DFT results

Within r2SCAN+SOC, the (10-11) surface of InAu3Sn3 [R-3] (13.1 Å film) (remark: doubtful: it includes the strain energy of another functional's geometry) is found to have a specific surface energy of 0.4 J m⁻². Within r2SCAN+SOC, the TaNbSn(100) surface [No. 107] (thickness t = 7.0 Å) is found to have a specific surface energy of 2.3 J m⁻². the NbPdSi(010) surface [No. 62] (thickness t = 5.6 Å) was studied in DFT-PBEsol, where its specific surface energy equals 2.6 J m⁻². Within DFT (r2SCAN), the (010) surface of TaIr5 [Cmmm] (5.8 Å film) is found to have a specific surface energy of 2.8 J m⁻². the barite-type BaCrO₄(100) surface (thickness t = 13.5 Å) was studied in r2SCAN+rVV10+SOC (remark: doubtful: it includes the strain energy of another functional's geometry), where its specific surface energy equals 0.7 J m⁻². Within PET-OMat-S (machine-learned potential), the AuPd₂InSn₂(101̄0) surface [No. 164] (thickness t = 11.9 Å) is found to have a specific surface energy of 0.6 J m⁻². The (10-10) surface of YRh4Ga2Al [R-3m] (3.7 Å film) was studied in MACE-MPA-0 (machine-learned potential), where its specific surface energy equals 1.6 J m⁻². The (100) surface of SrLa5In6 [Immm] (8.3 Å film) was studied in N12 (remark: doubtful: it includes the strain energy of another functional's geometry), where its specific surface energy equals 0.9 J m⁻². Within DFT (r2SCAN), the Zr₅Ga₃(101) surface [No. 140] (thickness t = 4.8 Å) is found to have a specific surface energy of 1.7 J m⁻². The (11-20) surface of FePt2Ni2 [R3m] (5.3 Å film) was studied in EAM (force field), where its specific surface energy equals 2.5 J m⁻². the FeCo₂Al₃(110) surface [No. 123] (thickness t = 8.0 Å) was studied in DFT-PBEsol, where its specific surface energy equals 2.5 J m⁻². the Ti₃TaW₄(100) surface [No. 35] (thickness t = 7.9 Å) was studied in hybrid DFT (HSE06) (remark: doubtful: it includes the strain energy of another functional's geometry), where its specific surface energy equals 3.0 J m⁻². the AlSiP₃(001) surface [No. 62] (thickness t = 9.1 Å) was studied in DFT (r2SCAN), where its specific surface energy equals 0.8 J m⁻². Within HISS, the RbZnInAs₂(100) surface [No. 12] (thickness t = 6.7 Å) (remark: doubtful: it includes the strain energy of another functional's geometry) is found to have a specific surface energy of 0.4 J m⁻². Within hybrid DFT (HSE06), the (10-10) surface of LiCrSe2 [P-3m1] (9.5 Å film) is found to have a specific surface energy of 0.7 J m⁻². Within DFT-PBEsol, the BeZnTe₂(110) surface [No. 122] (thickness t = 6.2 Å) is found to have a specific surface energy of 0.4 J m⁻². the NaCd₄P₃(112̄0) surface [No. 166] (thickness t = 6.5 Å) was studied in PBEsol+D3(BJ) (remark: doubtful: it includes the strain energy of another functional's geometry), where its specific surface energy equals 1.0 J m⁻². Within DFT (r2SCAN), the TiPd₄Al₃(112̄0) surface [No. 166] (thickness t = 10.9 Å) is found to have a specific surface energy of 1.4 J m⁻². The (11-20) surface of BaLaPd2P2 [P-3m1] (10.5 Å film) was studied in DFT-PBEsol, where its specific surface energy equals 1.2 J m⁻². Within r2SCAN+rVV10, the ZnO(110) surface [No. 108] (thickness t = 13.5 Å) (remark: doubtful: it includes the strain energy of another functional's geometry) is found to have a specific surface energy of 1.2 J m⁻². Within optB88-vdW, the Ti₂NbRh₃(110) surface [No. 123] (thickness t = 6.2 Å) (remark: doubtful: it includes the strain energy of another functional's geometry) is found to have a specific surface energy of 2.1 J m⁻². Within PET-OMat-S (machine-learned potential), the HfTi₂V₂N₅(110) surface [No. 139] (thickness t = 6.3 Å) is found to have a specific surface energy of 1.0 J m⁻². the SrCaHgAs₂(010) surface [No. 36] (thickness t = 17.0 Å) was studied in DFT (r2SCAN), where its specific surface energy equals 0.8 J m⁻². Within PBEsol+U, the CrBr₂(001) surface [No. 136] (thickness t = 7.5 Å) (remark: doubtful: it includes the strain energy of another functional's geometry) is found to have a specific surface energy of 0.6 J m⁻².